First-principles data

r²SCAN+rVV10 predicts that the band of the bend of OH bonded to Si (mixed with the Si-O stretch of OH bonded to Si; motion of the slab's own bonds; the lower in wavenumber of 2 such; 2 modes per cell) at the reacting site after the step O-H* + O-Ru(C5H5)* → (O)2Ru* + CpH (earlier: RuCp2 binds at O-H and loses Cp as CpH) on SiO2 (amorphous, surface OH: 4.1 nm⁻²) (lateral cell size 1.5 nm²) (remark: not checked against measurements; one small patch, and a learned potential made the glass; the product may have lower forms) has a per-cell infrared absorption intensity for light polarized normal to the surface of 120 km/mol.